Computed values

With PBEsol ΔSCF on r²SCAN geometries, we obtain for a Ti atom (bonded to 4 N at 1.94 to 2.15 Å and 1 O at 1.95 Å; 2.2 Å from the defect's centre; in the electrode's outer plane) at an N vacancy (in the electrode's outer plane) in a stack of m-phase HfO2(010) film between TiN(001) contacts with 3.7 added oxygen atoms per square nanometer (remark: atoms' shifts narrowly missed their lab check; one small model of the interface) a change in the same atom's Ti 2p binding energy on introducing the defect of -0.32 eV, a Ti 2p ΔBE, initial-state part (with defect minus without, same atom) of -0.40 eV and a Ti 2p ΔBE, final-state part (with defect minus without, same atom) of 0.08 eV.